First-principles data

According to r²SCAN, a neutral titanium vacancy (V$_\text{Ti}$) (next to 3 N and 1 O) in Ti$_8$N$_4$O in P$\bar{4}$m2 (pure-element reservoirs, 26-atom supercell) has a formation energy of 2.73 eV.
According to OFR2, a neutral indium self-interstitial (In$_\text{i}$) in Mg$_2$HfIn intermetallic in P4/mmm (pure-element reservoirs, 32-atom supercell) (remark: doubtful: it includes the strain energy of another functional's geometry) has a formation energy of 1.95 eV.
According to MS1, neutral antisite zinc on the titanium sublattice (Zn$_\text{Ti}$) (next to 4 Ga and 8 Ti) in Ti$_6$ZnGa intermetallic in P4/mmm (pure-element reservoirs, 32-atom supercell) (remark: doubtful: it includes the strain energy of another functional's geometry) has a formation energy of 0.16 eV.
At the HSE level, a neutral Ni-on-Ge antisite (next to 6 Ni and 3 Ta) in TaNiGe in P-62m (27-atom cell, from the pure elements) (remark: doubtful: it includes the strain energy of another functional's geometry) shows a formation energy of 0.51 eV.
At the PET-OMAD-S (machine-learned potential) level, a neutral Zr vacancy (next to 3 Pd, 12 Zn and 1 Zr) in Zr3PdZn8 in Cm (36-atom cell, from the pure elements) shows a formation energy of 2.34 eV.
At the HSE06+D3(BJ) level, a neutral bismuth vacancy (V$_\text{Bi}$) in bismuth gallium tin telluride (BiGaSnTe) in R3m (pure-element reservoirs, 28-atom supercell) (remark: doubtful: it includes the strain energy of another functional's geometry) shows a formation energy of 1.38 eV.
According to r²SCAN+rVV10, a neutral W vacancy (site 1 of 3) in WSe2 in P-6m2 (36-atom cell, Se-rich) (remark: doubtful) has a formation energy of 3.21 eV.
According to PET-OMAD-S (machine-learned potential), a neutral Zr vacancy (site 1 of 5) in HfZr5NbN7 in R3m (42-atom cell, from the pure elements) has a formation energy of 2.60 eV.